First-principles data

With r²SCAN+D4, we obtain for As4 C1 Si2 (space group Aea2, No. 41) (remark: doubtful: it includes the strain energy of another functional's geometry) a heat of formation of 0.5 eV/atom.

Experiment gives GeSb2Te4 (phase not stated) a formation enthalpy of -92 kJ/mol. With PET-OMat-S (machine-learned potential), we obtain for GeSb2Te4 (space group I-4m2) a heat of formation of 0.0 eV/atom.

Calculations on Bi2 Ga2 Se5 (space group P-3m1, No. 164) with rev-vdW-DF2 yield a heat of formation of -0.4 eV/atom.

With GAM, we obtain for Ba2 Ir1 O6 Sr1 (space group Fm-3m, No. 225) a heat of formation of -1.8 eV/atom.

With PBEsol, we obtain for Cu2Co2In3Sn (space group Pmm2) a heat of formation of 0.1 eV/atom.

Calculations on AgPt7 (space group R-3m) with r²SCAN yield a heat of formation of 0.0 eV/atom.

Calculations on MgCd6S7 (space group R3m) with HSE06 yield a heat of formation of -0.9 eV/atom.

Calculations on Co2 Ga3 Ni1 (space group P4/mmm, No. 123) with PBEsol yield a heat of formation of -0.3 eV/atom.

With PBEsol, we obtain for Co4 Nb5 Ni2 Ta1 (space group Imm2, No. 44) a heat of formation of -0.1 eV/atom.

Calculations on Co3 Cu1 Ni3 (space group Cm, No. 8) with SevenNet-l3i5 (machine-learned potential) yield a heat of formation of 0.0 eV/atom.

With r²SCAN+D3(BJ), we obtain for Mo1 Re1 S8 Ta1 Zr1 (space group Pmm2, No. 25) a heat of formation of -1.2 eV/atom.

With PBEsol+D3(BJ), we obtain for C13H10N4O5 (space group C2, No. 5) (remark: doubtful: it includes the strain energy of another functional's geometry) a heat of formation of -0.2 eV/atom.

Calculations on In3Y4Fe2 (space group P2/m) with HSE06 (remark: doubtful) yield a heat of formation of -0.4 eV/atom.

With r²SCAN, we obtain for Bi2 Ga1 La1 O6 (space group R3, No. 146) a heat of formation of -2.0 eV/atom.

Calculations on Al4 Ge2 Ni1 Y2 (space group I4/mmm, No. 139) with SevenNet-0 (machine-learned potential) yield a heat of formation of -0.7 eV/atom.

With PBEsol, we obtain for Au1 Ce1 O1 S1 (space group Cmme, No. 67) a heat of formation of -1.9 eV/atom.

With r²SCAN, we obtain for Nb2 Si6 Ta1 (space group I212121, No. 24) (ordered, space group I212121, 33% unlike pairs) a heat of formation of -0.5 eV/atom.

Calculations on TiAuF6 (space group Fm-3m) with r²SCAN yield a heat of formation of -2.5 eV/atom.

Calculations on Al1 Pd1 Zn2 (space group P63/mmc, No. 194) with OFR2 yield a heat of formation of -0.4 eV/atom.

Calculations on Mo1 O5 P1 (space group C2/c, No. 15) with N12 yield a heat of formation of -2.1 eV/atom.

With r²SCAN+rVV10, we obtain for CdHg4Se3Te2 (space group Cm) a heat of formation of -0.3 eV/atom.

With r²SCAN, we obtain for Bi3 O9 Ru1 Ti2 (space group C2/m, No. 12) a heat of formation of -1.8 eV/atom.

Calculations on Ag1 Cu1 N4 P2 (space group I-4, No. 82) with MACE-MPA-0 (machine-learned potential) yield a heat of formation of -0.1 eV/atom.

Calculations on LiCd2InSe4 (space group I-42m) with PET-OMAD-S+D3(BJ) (machine-learned potential) yield a heat of formation of -0.6 eV/atom.

With PBEsol, we obtain for BaMoSe3 (space group Pm-3m) a heat of formation of -0.9 eV/atom.

With HSE06, we obtain for Pb8 S1 Se7 (space group P-6m2, No. 187) a heat of formation of -0.5 eV/atom.

With r²SCAN, we obtain for Al1 Ba3 F1 O4 (space group I4/mcm, No. 140) a heat of formation of -3.3 eV/atom.

Calculations on V4Os3Co (space group P4/mmm) with PBEsol yield a heat of formation of -0.2 eV/atom.

Calculations on Ag6 Al1 Ga1 Mg8 (space group I4/mmm, No. 139) with TM (remark: doubtful: it includes the strain energy of another functional's geometry) yield a heat of formation of -0.1 eV/atom.

Calculations on Hf1 Se4 Sn1 (space group Imm2, No. 44) with MS0 (remark: doubtful: it includes the strain energy of another functional's geometry) yield a heat of formation of -0.8 eV/atom.

With PBEsol, we obtain for C3 La2 Ta2 (space group C2/m, No. 12) a heat of formation of -0.3 eV/atom.

With PBEsol, we obtain for As4 Be1 Ge2 Zn1 (space group I-42m, No. 121) a heat of formation of -0.1 eV/atom.